Simulation summary

Calculations on La3 N1 Pb1 (Pm-3m, no. 221) with r2SCAN+rVV10 yield a D_calc of 7.96 g/cm³, a cohesive energy (E_coh) of 5.25 eV per atom and a DOS at EF of 0.632 per eV per atom.

With r2SCAN+rVV10, we obtain for Cd4 Mg3 Zr1 (P4/mmm, no. 123) a D_calc of 6.20 g/cm³, a decomposition energy ΔEd (compound minus competing phases) of 4 meV atom⁻¹, a cohesive energy (E_coh) of 2.22 eV per atom and a DOS at EF of 0.33 per eV per atom.

With r²SCAN, we obtain for Nb1 Ni1 Os1 (Amm2, no. 38) a D_calc of 13.19 g/cm³, a decomposition energy ΔEd (compound minus competing phases) of 134 meV atom⁻¹, a cohesive energy (E_coh) of 6.53 eV per atom and a DOS at EF of 1.16 per eV per atom.

Calculations on η-carbide Nb3Cr3C with PBEsol yield a D_calc of 7.97 g/cm³, a decomposition energy ΔEd (compound minus competing phases) of 32 meV atom⁻¹ and a DOS at EF of 0.30 per eV per atom.

With r²SCAN, we obtain for Mn3GaC (Pm-3m) a D_calc of 6.48 g/cm³, a decomposition energy ΔEd (compound minus competing phases) of -9 meV atom⁻¹, a cohesive energy (E_coh) of 4.18 eV per atom and a DOS at EF of 0.46 per eV per atom.

With vdW-DF3-opt2, we obtain for diyttrium carbide (R-3m, no. 166) a D_calc of 4.69 g/cm³.

Calculations on CrB-type ThIr with r²SCAN yield a D_calc of 15.02 g/cm³, a decomposition energy ΔEd (compound minus competing phases) of -181 meV atom⁻¹, a cohesive energy (E_coh) of 7.62 eV per atom and a DOS at EF of 0.59 per eV per atom.

Calculations on Ca1 Mn1 O4 Sn1 (Pnma, no. 62) with r2SCAN+U yield a D_calc of 5.23 g/cm³ and a decomposition energy ΔEd (compound minus competing phases) of 113 meV atom⁻¹.

With r²SCAN, we obtain for Cd31 Cr1 O16 Te16 (C2, no. 5) a D_calc of 6.41 g/cm³, a decomposition energy ΔEd (compound minus competing phases) of 162 meV atom⁻¹, a cohesive energy (E_coh) of 2.64 eV per atom and a DOS at EF of 0.05 per eV per atom.

With r²SCAN, we obtain for Bi1 Er1 O3 (Ibca, no. 73) a D_calc of 8.96 g/cm³ and a decomposition energy ΔEd (compound minus competing phases) of 71 meV atom⁻¹.

Calculations on ZnNiPt2O6 (Cmmm) with r²SCAN yield a D_calc of 9.57 g/cm³, a decomposition energy ΔEd (compound minus competing phases) of -4 meV atom⁻¹ and a cohesive energy (E_coh) of 4.42 eV per atom.

Calculations on Ag1 As1 F6 O2 S1 (P21/c, no. 14) with r²SCAN yield a D_calc of 3.78 g/cm³, a decomposition energy ΔEd (compound minus competing phases) of 11 meV atom⁻¹ and a cohesive energy (E_coh) of 3.59 eV per atom.

Calculations on B1 Co2 Fe1 (Pnma, no. 62) with r²SCAN yield a D_calc of 8.05 g/cm³, a decomposition energy ΔEd (compound minus competing phases) of 74 meV atom⁻¹, a cohesive energy (E_coh) of 5.26 eV per atom and a DOS at EF of 0.59 per eV per atom.

Calculations on Sb4SiSe7 (P-3m1) with HSE06+D3 yield a D_calc of 6.08 g/cm³ and a decomposition energy ΔEd (compound minus competing phases) of 118 meV atom⁻¹.

With r²SCAN, we obtain for Mn6AgGeN2 (P4/mmm) a D_calc of 6.89 g/cm³, a decomposition energy ΔEd (compound minus competing phases) of 7 meV atom⁻¹, a cohesive energy (E_coh) of 3.92 eV per atom and a DOS at EF of 0.43 per eV per atom.

With r²SCAN, we obtain for C2 Ga1 Ge1 Nb4 (P-6m2, no. 187) a D_calc of 7.75 g/cm³, a decomposition energy ΔEd (compound minus competing phases) of 16 meV atom⁻¹, a cohesive energy (E_coh) of 6.55 eV per atom and a DOS at EF of 0.34 per eV per atom.

Calculations on Hf4 N5 Ti1 (C2/m, no. 12) with r²SCAN yield a D_calc of 12.28 g/cm³, a decomposition energy ΔEd (compound minus competing phases) of 37 meV atom⁻¹, a cohesive energy (E_coh) of 7.29 eV per atom and a DOS at EF of 0.34 per eV per atom.

With r2SCAN+rVV10, we obtain for K2Ag2SnSe4 (P2/c) a D_calc of 4.89 g/cm³, a decomposition energy ΔEd (compound minus competing phases) of -2 meV atom⁻¹ and a cohesive energy (E_coh) of 3.23 eV per atom. Experiment gives K2Ag2SnSe4 (monoclinic) a density of 4.845 g/cm³ (single crystal, from X-ray cell).

Calculations on Mg4 O5 V1 (I4/m, no. 87) with r2SCAN+rVV10 yield a D_calc of 4.05 g/cm³, a decomposition energy ΔEd (compound minus competing phases) of 25 meV atom⁻¹ and a cohesive energy (E_coh) of 5.51 eV per atom.

Calculations on Ca1 O2 Zn1 (Pnma, no. 62) with r²SCAN yield a D_calc of 4.80 g/cm³, a decomposition energy ΔEd (compound minus competing phases) of 34 meV atom⁻¹ and a cohesive energy (E_coh) of 4.70 eV per atom.

Calculations on C2 La2 N4 O1 (C2/c, no. 15) with r²SCAN yield a D_calc of 4.96 g/cm³, a decomposition energy ΔEd (compound minus competing phases) of -2 meV atom⁻¹ and a cohesive energy (E_coh) of 6.48 eV per atom.

Calculations on lithium fluorosulfonate (C2/m, no. 12) with r2SCAN+rVV10 yield a D_calc of 2.41 g/cm³, a decomposition energy ΔEd (compound minus competing phases) of -31 meV atom⁻¹ and a cohesive energy (E_coh) of 4.28 eV per atom.

With r2SCAN+rVV10, we obtain for C6 F26 Ir1 O6 Sb4 V1 (P1, no. 1) a D_calc of 3.49 g/cm³, a decomposition energy ΔEd (compound minus competing phases) of 164 meV atom⁻¹ and a cohesive energy (E_coh) of 4.47 eV per atom.

Calculations on BiAsSe3 (R3m) with optB86b-vdW yield a D_calc of 6.69 g/cm³ and a decomposition energy ΔEd (compound minus competing phases) of 30 meV atom⁻¹.